## 4H-SiC (P6$_{3}$mc), Si-on-C antisite neighboring vanadium replacing Si, 4H polytype, charge state +2, point group Cs
HSE06 at r2SCAN's lattice results
shortest Si–C bond length at the defect: 1.766 Å

## Si(100)-(2×1) with every dimer capped by one OH and one H, the OH groups aligned on one side of the row, Si atom (in C3H9Si; bonded to 3 C, and to O of the surface) of the adsorbed product of the step O-H* + SiMe3(NMe2) → O-SiMe3* + HNMe2, surface coverage 0.85 nm⁻²
r2SCAN+rVV10 results
remark: the product may have lower forms
d_Si-C: 1.86 Å
adsorbate–substrate bond distance d(Si–O): 1.66 Å
z coordinate relative to the highest non-hydrogen atom of the slab without adsorbate: 1.5 Å

## clean Rh(111), Si atom (in CH3Cl2Si; bonded to C and 2 Cl, and to Rh of the surface) of reacted SiMeCl3 (split into CH3Cl2Si (on Rh) and Cl (on Rh)), surface coverage 1.01 nm⁻²
r2SCAN+rVV10 results
remark: other products may be lower
d_Si-C: 1.86 Å
d_Si-Cl: 2.17 Å
adsorbate–substrate bond distance d(Si–Rh): 2.22 Å
z coordinate relative to the highest non-hydrogen atom of the slab without adsorbate: 2.2 Å

## amorphous HfO$_{2}$ with a surface OH density of 6.7 nm⁻², Si atom (in C3H7Cl2Si; bonded to C and 2 Cl, and to O of the surface) of reacted Si(nPr)Cl3 (split into C3H7Cl2Si (on O) and Cl (on Hf)), surface coverage 0.84 nm⁻²
r2SCAN+rVV10 results
remark: one small patch, and a learned potential made the glass; other products may be lower
d_Si-C: 1.84 Å
shortest Si–Cl bond length: 2.08 Å
longest Si–Cl bond: 2.10 Å
adsorbate–substrate bond distance d(Si–O): 1.61 Å
z coordinate relative to the highest non-hydrogen atom of the slab without adsorbate: 1.6 Å

## clean Cu(111), Si atom (in CH3Cl2Si; bonded to C and 2 Cl, and to Cu of the surface) of reacted SiMeCl3 (split into CH3Cl2Si (on Cu) and Cl (on Cu)), surface coverage 1.14 nm⁻²
r2SCAN+rVV10 results
remark: other products may be lower
d_Si-C: 1.86 Å
shortest Si–Cl bond length: 2.10 Å
longest Si–Cl bond: 2.16 Å
adsorbate–substrate bond distance d(Si–Cu): 2.25 Å
z coordinate relative to the highest non-hydrogen atom of the slab without adsorbate: 2.2 Å

## clean RuAl(110) surface, Si atom (in C2H6Si; bonded to 2 C, and to 2 Ru of the surface) of reacted SiMe3Cl (split into C2H6Si (on Ru), CH3 (on Ru) and Cl (on Al and Ru)), surface coverage 1.00 nm⁻²
r2SCAN+rVV10 results
remark: other products may be lower
d_Si-C: 1.89 Å
shortest Si(adsorbate)–Ru(surface) bond length: 2.37 Å
length of the longest bond from silicon to surface ruthenium: 2.42 Å
z coordinate relative to the highest non-hydrogen atom of the slab without adsorbate: 2.1 Å

## amorphous SiO$_{2}$ with a surface OH density of 4.1 nm⁻², Si atom (in C3H7Cl2Si; bonded to C and 2 Cl, and to O of the surface) of the adsorbed product of the step O-H* + Si(nPr)Cl3 → O-Si(nPr)Cl2* + HCl, surface coverage 0.69 nm⁻²
r2SCAN+rVV10 results
remark: one small patch, and a learned potential made the glass; the surface is metastable, as it has a lower form; the product may have lower forms
d_Si-C: 1.84 Å
shortest Si–Cl bond length: 2.04 Å
longest Si–Cl bond: 2.07 Å
adsorbate–substrate bond distance d(Si–O): 1.61 Å
z coordinate relative to the highest non-hydrogen atom of the slab without adsorbate: 0.5 Å

## hydroxylated anatase TiO$_{2}$(001) surface (4.7 terminal OH/nm²), Si atom (in C3H9Si; bonded to 3 C, and to O of the surface) of the adsorbed product of the step O-H* + SiMe3(NMe2) → O-SiMe3* + HNMe2, surface coverage 0.78 nm⁻²
r2SCAN+rVV10 results
remark: the real surface's full reconstruction is left out; the product may have lower forms
d_Si-C: 1.86 Å
adsorbate–substrate bond distance d(Si–O): 1.69 Å
z coordinate relative to the highest non-hydrogen atom of the slab without adsorbate: 1.7 Å

## hydroxylated (1$\bar{1}$02) surface of α-Al$_{2}$O$_{3}$ with OH coverages of 4.1 nm⁻² (terminal) and 4.1 nm⁻² (bridging), Si atom (in C3H9Si; bonded to 3 C, and to O of the surface) of the adsorbed product of the step O-H* + SiMe3(NMe2) → O-SiMe3* + HNMe2, surface coverage 0.82 nm⁻²
r2SCAN+rVV10 results
remark: the product may have lower forms
d_Si-C: 1.87 Å
adsorbate–substrate bond distance d(Si–O): 1.63 Å
z coordinate relative to the highest non-hydrogen atom of the slab without adsorbate: 1.5 Å

## hydroxylated wurtzite ZnO(0001) (5.6 bridging OH/nm²), Si atom (in C3H9Si; bonded to 3 C, and to O of the surface) of the adsorbed product of the step O-H* + SiMe3(NMe2) → O-SiMe3* + HNMe2, surface coverage 0.92 nm⁻²
r2SCAN+rVV10 results
remark: the slab has an unscreened polarization field; the product may have lower forms
d_Si-C: 1.88 Å
adsorbate–substrate bond distance d(Si–O): 1.63 Å
z coordinate relative to the highest non-hydrogen atom of the slab without adsorbate: 1.6 Å

## gaseous tris(trimethylsilyl)antimony (Sb(SiMe3)3), Si atom (bonded to 3 C and Sb; one of 3 alike), molecule in isolation
r2SCAN+rVV10 results
d_Si-C: 1.88 Å
d_Si-Sb: 2.58 Å